formula & space group & case & theory & result \\
\hline
LiSn$_3$Sb(PO$_4$)$_6$ & R3 & 121Sb Mössbauer parameters & r²SCAN & Sb IS vs. InSb 9.83 mm/s; Sb Mössbauer quadrupole coupling constant e²qQ -0.17 mm/s; electric field gradient V$_{zz}$ at Sb 0.38 ×10²¹ V/m²; antimony electric field gradient (EFG) asymmetry parameter 0.00 \\
SrAuSb & P$\bar{6}$m2 & 121Sb Mössbauer parameters & r2SCAN+rVV10 & Sb IS vs. InSb 1.41 mm/s; Sb Mössbauer quadrupole coupling constant e²qQ 9.93 mm/s; electric field gradient V$_{zz}$ at Sb -22.6 ×10²¹ V/m²; antimony electric field gradient (EFG) asymmetry parameter 0.00 \\
Na$_8$SiSb$_4$ & Fd$\bar{3}$m & 121Sb Mössbauer parameters & r2SCAN+rVV10 & Sb IS vs. InSb 0.93 mm/s; Sb Mössbauer quadrupole coupling constant e²qQ -14.18 mm/s; electric field gradient V$_{zz}$ at Sb 32.3 ×10²¹ V/m²; antimony electric field gradient (EFG) asymmetry parameter 0.00 \\
K$_3$YSb$_2$Se$_6$ & C2/m & 121Sb Mössbauer parameters & r2SCAN+rVV10 & Sb IS vs. InSb -8.38 mm/s; Sb Mössbauer quadrupole coupling constant e²qQ 0.47 mm/s; electric field gradient V$_{zz}$ at Sb -1.07 ×10²¹ V/m²; antimony electric field gradient (EFG) asymmetry parameter 0.02 \\
Sr$_6$CuSb$_2$ & P$\bar{6}$2m & 121Sb Mössbauer parameters & r2SCAN+rVV10 & Sb IS vs. InSb 1.31 mm/s; Sb Mössbauer quadrupole coupling constant e²qQ -0.07 mm/s; electric field gradient V$_{zz}$ at Sb 0.159 ×10²¹ V/m²; antimony electric field gradient (EFG) asymmetry parameter 0.00 \\
Rb$_3$TlSb$_2$ & Ibam & 121Sb Mössbauer parameters & r2SCAN+rVV10 & Sb IS vs. InSb 0.03 mm/s; Sb Mössbauer quadrupole coupling constant e²qQ 13.96 mm/s; electric field gradient V$_{zz}$ at Sb -31.8 ×10²¹ V/m²; antimony electric field gradient (EFG) asymmetry parameter 0.23 \\
CsSbBr$_4$ & P2$_1$/c & 121Sb Mössbauer parameters & r2SCAN+rVV10 & Sb IS vs. InSb -7.32 mm/s; Sb Mössbauer quadrupole coupling constant e²qQ 4.48 mm/s; electric field gradient V$_{zz}$ at Sb -10.2 ×10²¹ V/m²; antimony electric field gradient (EFG) asymmetry parameter 0.62 \\
Fr$_4$FeSbCl$_{12}$ & P4/mmm & 121Sb Mössbauer parameters & r2SCAN+rVV10 & Sb IS vs. InSb 4.55 mm/s; Sb Mössbauer quadrupole coupling constant e²qQ 0.22 mm/s; electric field gradient V$_{zz}$ at Sb -0.50 ×10²¹ V/m²; antimony electric field gradient (EFG) asymmetry parameter 0.00 \\
C$_4$H$_9$N$_4$Sb & P$\bar{1}$ & 121Sb Mössbauer parameters & r2SCAN+rVV10 & Sb IS vs. InSb -2.91 mm/s; Sb Mössbauer quadrupole coupling constant e²qQ 19.61 mm/s; electric field gradient V$_{zz}$ at Sb -44.7 ×10²¹ V/m²; antimony electric field gradient (EFG) asymmetry parameter 0.28 \\
Au5In2Sb2 & P-1 & 121Sb Mössbauer spectrum & r²SCAN & Sb IS vs. InSb -1.74 mm/s; Sb Mössbauer quadrupole coupling constant e²qQ 0.84 mm/s \\
Ti5CuSb3 & P63/mcm & 121Sb Mössbauer spectrum & r²SCAN & Sb IS vs. InSb 1.97 mm/s; Sb Mössbauer quadrupole coupling constant e²qQ 2.71 mm/s; electric field gradient V$_{zz}$ at Sb -6.17 ×10²¹ V/m²; antimony electric field gradient (EFG) asymmetry parameter 0.87 \\
Ba$_6$Au$_3$Sb & P2$_1$/m & 121Sb Mössbauer parameters & r²SCAN & Sb IS vs. InSb 1.01 mm/s; Sb Mössbauer quadrupole coupling constant e²qQ 1.95 mm/s; electric field gradient V$_{zz}$ at Sb -4.44 ×10²¹ V/m²; antimony electric field gradient (EFG) asymmetry parameter 0.38 \\
Na$_4$Sb$_3$AsSe$_8$ & R$\bar{3}$m & 121Sb Mössbauer parameters & r2SCAN+rVV10 & Sb IS vs. InSb -8.45 mm/s; Sb Mössbauer quadrupole coupling constant e²qQ -0.63 mm/s; electric field gradient V$_{zz}$ at Sb 1.43 ×10²¹ V/m²; antimony electric field gradient (EFG) asymmetry parameter 0.66 \\
TlMnSbCl$_6$ & P312 & 121Sb Mössbauer parameters & r2SCAN+rVV10 & Sb IS vs. InSb -10.79 mm/s; Sb Mössbauer quadrupole coupling constant e²qQ -0.21 mm/s; electric field gradient V$_{zz}$ at Sb 0.47 ×10²¹ V/m²; antimony electric field gradient (EFG) asymmetry parameter 0.03 \\
NbGaSb & P4/nmm & 121Sb Mössbauer parameters & r²SCAN & Sb IS vs. InSb 0.72 mm/s; Sb Mössbauer quadrupole coupling constant e²qQ -3.52 mm/s; electric field gradient V$_{zz}$ at Sb 8.02 ×10²¹ V/m²; antimony electric field gradient (EFG) asymmetry parameter 0.00 \\
VSbO$_5$ & C2/c & 121Sb Mössbauer parameters & r²SCAN & Sb IS vs. InSb 8.84 mm/s; Sb Mössbauer quadrupole coupling constant e²qQ 5.73 mm/s; electric field gradient V$_{zz}$ at Sb -13.1 ×10²¹ V/m²; antimony electric field gradient (EFG) asymmetry parameter 0.25 \\